(110)-oriented VMn2Zn surface (P4/mmm), 4.1 Å film / DFT-LDA (remark: doubtful: it includes the strain energy of another functional's geometry) / surface energy σ: 2.83 J/m^2
rock-salt PbSe (Fm-3m), Ta substituting for Pb, 1 in 16 / DFT-LDA (remark: doubtful: the moment doesn't fit the electron count, so bands are partly filled on this k-mesh) / calculated largest energy gap near the Fermi level: 0.721 eV / calculated HOMO-LUMO gap: 0.000 eV [measured: undoped PbSe (halite, Fm-3m): band gap 0.27 eV]
La5Ga4Al (P4/mmm) / DFT (r2SCAN) / unit-cell parameter a: 3.769 Å / c: 19.00 Å
(010)-oriented Ru3Pt2Ni surface (Cm), 6.8 Å film / DFT (PBEsol) / DOS within ~0.2 eV of E_F: 1.491 states/eV per atom / spin polarisation near the Fermi level: -0.46 % / maximum spin magnetic moment on a single atom: 0.817 μ_B